DFT results

Calculations on a freestanding 0.41-nm-thick (111)-oriented thin film of AlCo (Pm3̄m) (thickness 5 atomic layers, two Al-terminated surfaces, T = 300 K, I ∥ [101̄]) with PBEsol (remark: not checked against measurements) yield a ratio of electrical conductivity to that of the bulk for a common constant relaxation time of 1.07.
With r2SCAN, we obtain for a freestanding 1.12-nm-thick (111)-oriented thin film of AlRu (Pm3̄m) (thickness 13 atomic layers, two Al-terminated surfaces, T = 300 K, I ∥ [12̄1]) (remark: not checked against measurements) a ratio of electrical conductivity to that of the bulk for a common constant relaxation time of 0.219.
With r2SCAN, we obtain for a freestanding 0.19-nm-thick (0001)-oriented thin film of Pd₂Si (P6̄2m) (1 atomic layer, both faces Pd/Si-terminated and cut 1.75 Å above the next Pd/Si layer, T = 300 K, current along [11̄00]) (remark: not checked against measurements) a ratio of electrical conductivity to that of the bulk for a common constant relaxation time of 4.13.